Computed values

Compound & System & Functional & Interatomic distance of the newly created Ta-N bond in the reaction product [Å] \\
\hline
β-Si$_{3}$N$_{4}$(0001) with 6.0 surface NH$_{2}$ and 6.0 surface NH species per square nanometre & reaction N-H* + Ta(NtBu)(NEt2)3 → N-Ta(NtBu)(NEt2)2* + HNEt2 (first ligand exchange), A = 1.50 nm² per surface cell & r²SCAN+rVV10 & 2.01 \\